Computed values

When an O atom (bonded to 1 In, 1 Ga and 1 Zn at 1.83 to 2.18 Å) in In-Ga-Zn oxide (amorphous, 1:1:4 metal atomic ratio) (pristine, quenched model 2) is calculated with r²SCAN with semicore states (remark: such values missed their lab check; a learned potential made the glass), the quadrupole coupling C_Q of ¹⁷O is 5.17 MHz.

We ran r²SCAN+rVV10 on (cyclopentadienyl)tris(dimethylamido)hafnium adsorbed on AlN(0001), with NH2 on three in four of the top Al atoms and NH3 on the rest (1.00 nm² cell) (remark: not checked against measurements; the polar slab has an unscreened field) and found that its molecular adsorption energy (negative if bound) is -0.79 eV.

We ran r²SCAN+rVV10 on a substrate-free ZrO2 film with a thickness of 5 cation layers, cut parallel to the (111) plane of the polar Pca21 crystal (polar direction c, 46 Å² surface cell with 1 H⁺ attached to the negative face and 1 F⁻ to the positive face) (remark: not checked against measurements) and found that its mean bond length of O bound to 4 cations (at the polarization's positive face) is 2.19 Å and its mean Bader charge of O bound to 4 cations (at the polarization's positive face) is -1.35 e.

We ran LAK on r²SCAN geometries on an In atom (bonded to 5 O at 2.01 to 2.26 Å) in amorphous In-Ga oxide (In:Ga = 1:2) (defect-free, quenched sample 2) (remark: such values missed their lab check, which had only other elements; a learned potential made the glass) and found that its quadrupole coupling C_Q of ¹¹⁵In is -406 MHz.

When the surface reaction Si3H8(ad) → SiH3SiHSiH3(ad) + H(ad) on the Si termination of C54-TiSi2(111) in the presence of 10.3 preadsorbed Cl atoms per nm² (slab area 1.36 × 10⁻¹⁴ cm² per cell) is calculated with r²SCAN+rVV10//rev-vdW-DF2 (remark: not checked against measurements; the surface itself rearranges; the layer rearranges into a lower form than its reference; an adsorbed state may be short-lived; it may split as it lands; the layer rearranges into a higher form than its reference, and a lower one may exist; the layer has a lower arrangement that the search missed; may include a further rebuilding of the surface), the reaction energy (each species adsorbed separately) is 0.23 eV.

We ran r²SCAN on r²SCAN+rVV10 geometries on a surface Ru atom (bonded to 9 Ru, and to S of the adsorbate; level with the adsorbate-free surface's top heavy atom; one of 2 alike) beside reacted HexSH (split into C6H13S (on Ru) and H (on Ru)) on Ru(0001) (clean surface) (θ = 0.99 nm⁻²) (remark: other products may be lower) and found that its Bader charge of Ru (ground state) is 0.04 e and its Bader charge of Ru (with the core hole, counting its charge) is -0.25 e.

When the gas-phase reaction AlH2(N(CH3)2) → AlH2 + N(CH3)2 is calculated with CCSD(T)//PBE0-D3(BJ) (remark: not checked against measurements), the reaction enthalpy at 298 K is 403.7 kJ/mol.

We ran ωB97M-V/SMD//B3LYP-D4 on aqueous-phase scission of the germanium–silicon bond in Ge(OH)2F-SiH3 (a molecular model for SiGe) by the F⁻ ion (associative attack at 1 molar etchant, with 3 more water molecules included explicitly) (remark: this method missed its lab check; B3LYP-D4 and ωB97M-V disagree, so the saddle may be misplaced; ωB97M-V's barriers for Ge and SiGe are far above those from measured etch rates) and found that its Gibbs energy barrier at 25 °C (largest rise from the reactants or any minimum reached first) is 155.6 kJ/mol, its log10 of the Eyring rate per bond in s⁻¹ (25 °C, 1 mol/L of etchant) is -14.5 and its log10 of the second-order Eyring rate constant per bond in L mol⁻¹ s⁻¹ (25 °C, dilute limit) is -14.5.

We ran DFT (PBEsol) on La2MgNi2 (space group P4/mbm) (r2SCAN structure) and found that its mean Fermi velocity is 3.67 ×10⁵ m/s.

We ran RPA+rSE@PBEsol//r²SCAN+rVV10 on TiCl4 on Si0.5Ge0.5(100)-(2×1):H, one H on every dimer atom (non-dissociative adsorption, θ = 0.82 nm⁻²) (remark: not checked against measurements; one random arrangement of the alloy) and found that its adsorption energy (negative if bound) is -0.54 eV.

When the gas-phase abstraction Cu(iPr-amd) + H → Cu(CH3CH(CH2)NC(CH3)NCH(CH3)CH3) + H2 (iPr-amd: N,N'-diisopropylacetamidinate) is calculated with transition-state theory with Eckart tunneling on PW6B95-D3(BJ)//ωB97X-D3(BJ) (remark: not checked against measurements; the pair may be trapped as a complex), the log10 of the rate constant in cm³ molecule⁻¹ s⁻¹ (100 °C, high-pressure limit) is -12.2, the log10 of the rate constant in cm³ molecule⁻¹ s⁻¹ (200 °C, high-pressure limit) is -12.1, the log10 of the rate constant in cm³ molecule⁻¹ s⁻¹ (300 °C, high-pressure limit) is -12.0 and the log10 of the rate constant in cm³ molecule⁻¹ s⁻¹ (400 °C, high-pressure limit) is -11.9.

When PF2 adsorbed on Si-terminated PtSi(011) (axes b < a < c) is calculated with rev-vdW-DF2, the net Bader charge on the adsorbate is -0.53 e, the work function change on adsorption (one adsorbate per 1.58 nm²) is 0.05 eV and the highest harmonic wavenumber of the adsorbate is 763 cm-1.

When an O atom (bonded to 1 In, 2 Ga and 1 Zn at 1.83 to 2.35 Å) in low-density amorphous InGaZnO4 (4.75 g/cm³) (pristine, quenched model 7) is calculated with LAK on r²SCAN geometries (remark: such values missed their lab check; a learned potential made the glass), the quadrupole coupling C_Q of ¹⁷O is -3.57 MHz.

When SnO2 (P42/mnm) at a substitutional Mo doping level of 8.6×10²⁰/cm³ (3.12% of Sn positions) (neutral dopants arranged periodically, fixed undoped r2SCAN cell, without spin-orbit interaction) is calculated with r2SCAN meta-GGA (remark: not checked against measurements; dopant states pin the Fermi level, so the carrier count is an estimate), the dopant scattering potential for electrons (rms matrix element times cell volume, between states 0.66 Å⁻¹ apart and 1.28 eV from the band edge) is 78 eV Å³.

We ran r²SCAN + Boltzmann transport on C1 (fluorite) CoSi2(111) with Si termination and H coverage of 8.2 × 10¹⁴ atoms cm⁻² (randomly deposited, annealed) (2 samples averaged, outermost atomic plane 0.77 Å from the next (Co) plane at cleavage, simulation cell area 147 Å²) (remark: this method missed its lab check on pure metals) and found that its diffuseness 1 - p of electron scattering (share of drift momentum lost, 0 if specular) is 0.567 and its added resistivity times thickness per surface of a thick film is 10.70 μΩ cm nm.

When the etch step (*Ge)2(*GeH)Ge(OH) + HCl(g) → (*Ge)2(*GeH)GeCl + H2O(g) (HCl replacing OH) on OH/H-terminated Ge(100)-(2×1) (one of each per dimer, all OH on one side of the row) (at the Ge that starts bonded to O at 1.80, Ge at 2.44, Ge at 2.45 and Ge at 2.52 Å, whose 1.80 Å bond breaks, 1.28 nm² cell) is calculated with r²SCAN+rVV10, the zero-point correction to the reaction energy (from the separated reactants to the separated products) is 0.06 eV.

We ran r2SCAN meta-GGA on an In atom (bonded to 6 O; 3.64 Å from the defect) at interstitial H (charge -1; as H on metal; nearest metals In at 1.9 Å, In at 2.0 Å, In at 2.9 Å, In at 3.0 Å and In at 3.2 Å) in amorphous In2O3 (remark: such values missed their lab check, which had only other elements; a learned potential made the glass; usually not the lowest form at this charge; the sign means little, as η is near 1) and found that its quadrupole coupling C_Q of ¹¹⁵In is 196 MHz and its field-gradient asymmetry η is 0.92.

We ran harmonic transition-state theory on rev-vdW-DF2 on the reaction CoCp(CO)2* + H* → Co(CO)2* + CpH* on Co(0001) (remark: this method missed its lab check on barriers; only an estimate, as no saddle converged) and found that its log10 of the forward rate constant in s⁻¹ (200 °C, per site at unit coverages) is -10.0, its log10 of the forward rate constant in s⁻¹ (300 °C, per site at unit coverages) is -5.9, its log10 of the forward rate constant in s⁻¹ (400 °C, per site at unit coverages) is -3.1 and its log10 of the backward rate constant in s⁻¹ (300 °C, per site at unit coverages) is -1.8.

When Mg on the B site in boron nitride (space group F-43m, #216) (defect charge +1, spin moment 2 μB, concentration 1·10²⁰ cm⁻³, neglecting scattering by free electrons and holes) is calculated with r²SCAN + T-matrix and Boltzmann transport (remark: this method missed its lab check on dopants that give free carriers; leaves out scattering by the defect's spin or reorientation; rough, as its spin state depends on the k-points; sensitive to a small gap between the defect's levels), the lattice thermal conductivity at 300 K (with only the defect's mass change) is 575 W/(m K).

When oxygen vacancy (V_O) in amorphous gallium zinc oxide with Ga:Zn = 1:1 (sample #2, 162 atoms) is calculated with HSE06 hybrid DFT (remark: a learned potential made the glass; not checked against measurements; corrected for the glass's own relaxation), the long-range migration barrier from the deepest site (charge +2) is 1.82 eV.

When H in an interstitial position next to Ge on the Al site in alpha-aluminum(III) oxide (space group R-3c, #167) (charge -1, C3 symmetry, local vibrational mode: the 2nd highest of 2, a bend or wag of H across its bonds to Ge and Al, 2-fold degenerate) is calculated with r2SCAN meta-GGA, the harmonic wavenumber is 1198 cm-1 and the harmonic wavenumber (D in place of the defect's H) is 886 cm-1.

When a bilayer of GaSe-type In2SSe (Se-In-In-S from the bottom) on InSe in AbbA BaaB stacking (stacking listed bottom to top, anions in uppercase, layers strained to a common in-plane lattice constant) is calculated with r²SCAN+rVV10 (remark: not checked against measurements), the valence band maximum relative to the vacuum above (at 0.19 of the way from Γ to K) is -6.195 eV, the share of the valence band maximum on layer 1 from the bottom is 49 %, the share of the valence band maximum on layer 2 from the bottom is 51 %, the conduction band minimum relative to the vacuum above (at Γ) is -4.604 eV, the share of the conduction band minimum on layer 1 from the bottom is 34 % and the share of the conduction band minimum on layer 2 from the bottom is 66 %.

When gaseous ZnCl(StBu)⁻ (doublet, anion of: (tert-butanethiolato)chlorozinc) is calculated with ωB97X-D3(BJ), the Zn-Cl distance is 2.298 Å, the Zn-S distance is 2.298 Å and the Cl-Zn-S angle is 120 degrees.

When the reaction Ir(EtCp)(chd)* + O* → Ir(cyclo[CH2CHCHCHCHCH])(EtCp)* + OH* on Ir(111) precovered with 7.4 O per nm² (1.61 nm² cell, chd: 1,3-cyclohexadiene) is calculated with harmonic transition-state theory on rev-vdW-DF2 (remark: this method missed its lab check on clean surfaces' barriers; includes a transfer of charge that depends on the cell, and is probably overstated; an adsorbed state may be short-lived; the barrier may be too high, as the path starts above the reactants' lowest state; may be too fast, as any rise to the separated fragments isn't counted), the log10 of the forward rate constant in s⁻¹ (200 °C, per site at unit coverages) is 4.1, the log10 of the forward rate constant in s⁻¹ (300 °C, per site at unit coverages) is 5.6 and the log10 of the forward rate constant in s⁻¹ (400 °C, per site at unit coverages) is 6.7.